Simulation summary

Q: What does PET-OMat-S (machine-learned potential) give for K2NiF4-type Sr2SnO4 (I4/mmm) (under an applied pressure of 4 GPa)?
A: The polycrystalline shear modulus in the Voigt-Reuss-Hill approximation is 68.68 GPa, the polycrystalline Young's modulus (Hill) is 175.1 GPa, the elastic stiffness coefficient c11 is 236.5 GPa, the elastic stiffness coefficient c12 is 52.78 GPa, the elastic stiffness coefficient c13 is 84.99 GPa and the elastic stiffness coefficient c33 is 252.0 GPa.

Q: What does DFT (LDA) give for ordered Hg0.75Zn0.25Te (P-4m2)?
A: The polycrystalline shear modulus in the Voigt-Reuss-Hill approximation is 16.77 GPa, the polycrystalline Young's modulus (Hill) is 45.16 GPa, the elastic stiffness coefficient c11 is 75.18 GPa, the elastic stiffness coefficient c12 is 29.05 GPa, the elastic stiffness coefficient c13 is 42.29 GPa and the elastic stiffness coefficient c33 is 62.44 GPa.